Calculated properties

[SCAN+rVV10] AlAuTi2 (I4/mmm): density of states within about 0.2 eV of the Fermi level = 1.181 states/eV per atom, mean Fermi velocity = 3.282 10⁵ m/s
[r2SCAN] CrMoAs2 (Pmc21): density of states within about 0.2 eV of the Fermi level = 0.719 states/eV per atom
[r2SCAN] Ni4Mo (I4/m), under uniaxial strain of -0.75% in the [110] direction: density of states within about 0.2 eV of the Fermi level = 0.984 states/eV per atom, energy relative to the unstrained cell = 0.510 meV/atom, uniaxial stress, positive in tension = -1.672 GPa
[MVS] V2HfC2 (R-3m), under uniaxial strain of +3% in the [11-20] direction: density of states within about 0.2 eV of the Fermi level = 0.403 states/eV per atom
[r2SCAN] BiLu2O2 (I4/mmm): density of states within about 0.2 eV of the Fermi level = 0.109 states/eV per atom
[HSE06] hexagonal WC: density of states within about 0.2 eV of the Fermi level = 0.083 states/eV per atom
[PBEsol] CrB-type NbB (Cmcm), under uniaxial strain of +2% in the [100] direction: density of states within about 0.2 eV of the Fermi level = 0.239 states/eV per atom, mean Fermi velocity = 5.836 10⁵ m/s, energy relative to the unstrained cell = 5.675 meV/atom, uniaxial stress, positive in tension = 8.124 GPa
[r2SCAN] Mn4WTa5 (P4/mmm), pressure: 3 GPa: density of states within about 0.2 eV of the Fermi level = 0.462 states/eV per atom
[AM05] Ti3Sn (Cmcm), -4.5% biaxial strain in the (001) plane: density of states within about 0.2 eV of the Fermi level = 0.914 states/eV per atom, energy relative to the unstrained cell = 62.90 meV/atom, mean in-plane stress, positive in tension = -13.69 GPa
[HSE06] TaMoIrRh (Pmmm), on the lattice of WMoIrRh: density of states within about 0.2 eV of the Fermi level = 0.607 states/eV per atom, shear modulus (Hill average) = 151.7 GPa, Young's modulus (Hill average) = 397.7 GPa, Poisson's ratio (Hill average) = 0.311, longitudinal speed of sound in a polycrystal = 5.805 km/s, transverse speed of sound in a polycrystal = 3.041 km/s
[PBEsol] Ni3Te4 (R-3m), pressure: 15 GPa: density of states within about 0.2 eV of the Fermi level = 0.603 states/eV per atom
[WC] PbYb3C (Pm-3m): density of states within about 0.2 eV of the Fermi level = 4.181 states/eV per atom